First-principles data

regular Al-Sn bond near the interface of amorphous Al2O3 on SnO(001), 0.7 Å into the SnO from interface 1, total charge 0, reaction: Al-Sn + H2O → Al-OH + H-Sn by r2SCAN+rVV10 (remark: one path at one site in one model; an end point may not be fully relaxed; not checked against measurements) => E_TS − E_FS 1.51 eV
HfCl4 adsorbed on W(110), with half a layer of O in threefold hollows (2×1), coverage 0.88 per nm², intact by vdW-DF2 (remark: partly dissociated, with a bond stretched by over 18%; at best metastable, as a reacted form is lower in r2SCAN+rVV10) => shortest adsorbate–surface Hf–O distance 2.16 Å
gas-phase dissociative electron attachment e⁻ + RhCp(CO)(PF3) → RhCp(CO)⁻ + PF3 by r2SCAN-D4//ωB97X-D3(BJ) (remark: not checked against measurements) => thermodynamic threshold energy at 0 K 0.93 eV
amorphous In-Ga-Zn oxide (In:Ga:Zn = 4:2:3), O atom (bonded to 4 In; 2.40 Å from the defect) at an O vacancy holding one H (charge +1; as H on metal; the missing O was bonded to 3 In; nearest metals In at 2.0 Å, In at 2.5 Å, Zn at 2.8 Å, In at 2.9 Å and In at 3.3 Å) by HSE06 on r2SCAN geometries (remark: such values missed their lab check; a learned potential made the glass) => electric quadrupole coupling constant C_Q of the O-17 nucleus 2.92 MHz